PBEsol gives monoclinic Cu2 Ni1 O4 Si1 in P2/m a bulk modulus of 187 GPa.
SevenNet-0 (machine-learned potential) predicts that WRu2Ir in P4/mmm has a lowest optical phonon at the zone centre (negative if imaginary) of 78.56 cm⁻¹.
PBEsol predicts that orthorhombic Al1 As1 Ga3 Sb3 in Pmm2 has a volume of 27.1 Å³/atom.
r²SCAN+rVV10+SOC gives tetragonal Cu1 Ge1 Ti2 in P4/mmm (-1% biaxial strain parallel to (001)) a density of states within about 0.2 eV of the Fermi level of 0.908 states/eV per atom, a mean Fermi velocity of 2.829 10⁵ m/s, an energy relative to the unstrained cell of 1.027 meV/atom and a mean in-plane stress, positive in tension of -1.212 GPa.
PET-OMAD-S+D3(BJ) (machine-learned potential) predicts that monoclinic Al1 In1 N4 Sc2 in C2/m has a bulk modulus of 207 GPa.
PBEsol gives rhombohedral Al4 As4 In1 P1 in R3m (+2% biaxial strain parallel to (0001)) a lowest optical phonon at the zone centre (negative if imaginary) of 40.53 cm⁻¹, a mean lattice thermal conductivity at 300 K of 19.45 W/(m K), a lattice thermal conductivity across the c axis at 300 K of 24.97 W/(m K) and a mean lattice thermal conductivity at 300 K with a single isotope of each element of 19.46 W/(m K).
LDA predicts that tetragonal Cu2 Sn2 Zr1 in I4/mmm has a volume of 18.1 Å³/atom.
r²SCAN predicts that orthorhombic Ag1 Al7 in Pmmm has a volume of 16.2 Å³/atom.